spinel cobalt chromite (Fd-3m, cubic) by r2SCAN+U+rVV10 => largest atomic moment 2.47 μB, magnetisation 0.48 T, lead of parallel spins over the best other order -52 meV per magnetic atom; vs experiment: saturation moment per atom 0.0257 μB (spinel, 0 K)
sodium hexafluoroantimonate (R-3, rhombohedral) by r2SCAN => net magnetic moment 0.00 μB/atom